{"formula": "C2H4P4", "sg": "Cc", "xc": "r²SCAN+D3(BJ)", "hole mass (harmonic mean over directions) [m_e]": 1.134}
{"formula": "Na2MoOCl5", "sg": "I4mm", "xc": "DFT (PBEsol)", "hole mass (harmonic mean over directions) [m_e]": 1.814, "largest spin moment on one atom [μB]": 0.824}
{"formula": "RbTaCl6", "sg": "C2/m, monoclinic", "xc": "rSCAN", "hole mass (harmonic mean over directions) [m_e]": 1.757}
{"formula": "C2N2S3", "sg": "Pnma, orthorhombic", "case": "at 8 GPa", "xc": "r²SCAN+D3(BJ)", "hole mass (harmonic mean over directions) [m_e]": 1.660}